Simulation summary

r2SCAN, quasi-harmonic to first order predicts that ZnAlAsS (R3m, No. 160) has a r2SCAN-calculated average linear thermal expansivity at T = 300 K of 6.7 10⁻⁶/K, a r2SCAN average linear TEC in the range 300–1000 K of 7.6 10⁻⁶/K, an average Grüneisen parameter at 300 K (r2SCAN) of 0.86 and a constant-volume thermal pressure coefficient at 300 K from the r2SCAN functional of 1.48 MPa/K.
r2SCAN, quasi-harmonic to first order predicts that SmAsO4 (samarium arsenate) (I4_1/a, No. 88) has a r2SCAN-calculated average linear thermal expansivity at T = 300 K of 6.7 10⁻⁶/K, a r2SCAN average linear TEC in the range 300–1000 K of 7.9 10⁻⁶/K, an average Grüneisen parameter at 300 K (r2SCAN) of 1.22 and a constant-volume thermal pressure coefficient at 300 K from the r2SCAN functional of 3.02 MPa/K.